DFT results

Within PBEsol, the band of the O-H stretch of OH bonded to Ga and Hf (one mode per cell) at the reacting site after the step Hf-O-H* + GaMe3 → Hf-O-GaMe2* + CH4 (earlier: HfCl4 binds at O-H and loses Cl as HCl, then H2O replaces the grafted group's Cl with OH, releasing HCl (three times)) on SiO2(101) (α-cristobalite, 4.9 single silanols/nm²) (supercell cross-section 1.6 nm²) (remark: not checked against measurements; the product may have lower forms) is found to have an integrated IR absorption intensity per cell, polarised along the surface normal of 57 km/mol.

The band of the Si-H stretch of SiH3 bonded to C (2 modes per cell) at the reacting site after the step Si2H6(g) → SiH3* + SiH3* (at the two atoms of one dimer (bare Si and bare C)) on (2×1) Si(001) with H termination everywhere else (supercell cross-section 2.4 nm²) was studied in r2SCAN+rVV10 (remark: not checked against measurements; the product may have lower forms), where its integrated IR absorption intensity per cell, polarised along the surface normal equals 39 km/mol.